Q: What does r²SCAN+D3(BJ)-ATM give for a Cu_Zn center in cubic O4Sc2Zn (Fd-3m, no. 227) (1 of 4 replaced)?
A: The substitutional energy is 2.77 eV.

Q: What does GGA-PBEsol give for a Co_Fe center in monoclinic FeGe3V4 (C2/c, no. 15) (1 of 4 replaced)?
A: The substitutional energy is 0.10 eV.

Q: What does MS-PBEl give for a Hf_Ta center in tetragonal Al2Ru3Ta (P4/mmm, no. 123) (1 of 4 replaced) (remark: doubtful: it includes the strain energy of another functional's geometry)?
A: The substitutional energy is -0.25 eV.

Q: What does GGA-PBEsol give for a Zr_Ti center in triclinic F5OTiTl3 (P1, no. 1) (1 of 4 replaced)?
A: The substitutional energy is -0.86 eV.

Q: What does HSE06 give for C substituting for N (next to 1 In and 5 Sc) in Sc4InGaN6 (Pm) (1 in 12) (remark: doubtful: it includes the strain energy of another functional's geometry)?
A: The substitutional energy is 4.29 eV.

Q: What does r²SCAN give for a C_N center (site 1 of 3) in trigonal As3Ga5InN3 (P3m1, no. 156) (1 of 12 replaced)?
A: The substitutional energy is 1.20 eV.

Q: What does r²SCAN give for a Si_In center (site 1 of 2) in rhombohedral HfIn2MgO6 (R3, no. 146) (1 of 8 replaced)?
A: The substitutional energy is -0.09 eV.

Task: estimate the PET-MAD-S 1.6 (machine-learned potential) result for Nb substituting for Ta in Ta3W2Mo3 (R-3m) (1 in 12).
Answer: substitutional energy 0.18 eV